When neutral barium on the calcium site (next to 12 Al, 3 Ba and 1 Ca) in ordered Ba0.25Ca0.75Al2 (space group R3m) (48-atom host supercell) is calculated with mBEEF, the density of electronic states g(E) within roughly 0.4 eV on either side of the Fermi level is 0.484 states/eV per atom.
We ran HSE06 on Ru2TaNbC3 (space group P-1) and found that its density of electronic states g(E) within roughly 0.4 eV on either side of the Fermi level is 0.273 states/eV per atom and its ΔH_mix relative to Ru2Ta2C3 (C2/m) and Ru2Nb2C3 (C2/m) is -0.716 meV per atom.
When CuNiP (space group F-43m) is calculated with r2SCAN, the density of electronic states g(E) within roughly 0.4 eV on either side of the Fermi level is 0.577 states/eV per atom.
We ran r2SCAN on neutral arsenic on the selenium site in Sn4AsSeS2 (space group P2/m) (32-atom host supercell) and found that its density of electronic states g(E) within roughly 0.4 eV on either side of the Fermi level is 0.339 states/eV per atom.
We ran r2SCAN on Mn5Cr3Co4Ge4 (space group P-43m) and found that its density of electronic states g(E) within roughly 0.4 eV on either side of the Fermi level is 0.701 states/eV per atom, its spin polarisation near the Fermi level is -14.77 % and its largest on-site spin moment is 3.301 Bohr magnetons.
When a neutral tellurium interstitial in CsTe2O6 (space group Fd-3m) (36-atom host supercell) is calculated with PBEsol, the density of electronic states g(E) within roughly 0.4 eV on either side of the Fermi level is 0.006 states/eV per atom.
We ran optB88-vdW on Ba2HfMoO6 (space group Fm-3m) and found that its density of electronic states g(E) within roughly 0.4 eV on either side of the Fermi level is 0.431 states/eV per atom, its spin polarisation near the Fermi level is 28.78 % and its largest on-site spin moment is 0.648 Bohr magnetons.
We ran rVV10 on a neutral W vacancy in TaWO4 (space group Cm) (36-atom cell) and found that its density of electronic states g(E) within roughly 0.4 eV on either side of the Fermi level is 0.296 states/eV per atom.
We ran MS-B86bl on Sb substituting for Ge in FeNi2GeO6 (space group R3) (1 in 4) and found that its density of electronic states g(E) within roughly 0.4 eV on either side of the Fermi level is 0.244 states/eV per atom, its spin polarisation near the Fermi level is 83.56 %, its net spin magnetization integrated over the cell is 33 Bohr magnetons and its largest on-site spin moment is 4.088 Bohr magnetons.
We ran rev-vdW-DF2 on Nb substituting for Ta (next to 3 Se and 3 Te) in TaWSe3Te (space group P3m1) (1 in 8) (remark: doubtful: the cells may differ in a second way, such as a distortion that only some of them made, so their differences needn't come from the stated change) and found that its density of electronic states g(E) within roughly 0.4 eV on either side of the Fermi level is 0.407 states/eV per atom.
When a neutral sulfur-site vacancy in Y3AsS2 (space group Immm) (30-atom host supercell) is calculated with HSE06, the density of electronic states g(E) within roughly 0.4 eV on either side of the Fermi level is 0.333 states/eV per atom.
When B2 NiMn is calculated with MVS, the density of electronic states g(E) within roughly 0.4 eV on either side of the Fermi level is 0.500 states/eV per atom, the spin polarisation near the Fermi level is -38.15 % and the largest on-site spin moment is 3.732 Bohr magnetons.
We ran PBEsol on TiNb2Cu (space group P4mm) and found that its density of electronic states g(E) within roughly 0.4 eV on either side of the Fermi level is 1.000 states/eV per atom.
We ran BEEF-vdW on a neutral lanthanum-site vacancy in La2YO3 (space group P-3m1) (24-atom host supercell) and found that its density of electronic states g(E) within roughly 0.4 eV on either side of the Fermi level is 0.421 states/eV per atom.
We ran HSE06 on silicon incorporated on the gallium sublattice in ScZn2Ga2 (space group I4/mmm) (substituted fraction x = 1/10) and found that its density of electronic states g(E) within roughly 0.4 eV on either side of the Fermi level is 0.204 states/eV per atom.
When lead incorporated on the antimony sublattice in Y5Sb3 (space group P63/mcm) (substituted fraction x = 1/12) is calculated with AM05, the density of electronic states g(E) within roughly 0.4 eV on either side of the Fermi level is 0.798 states/eV per atom.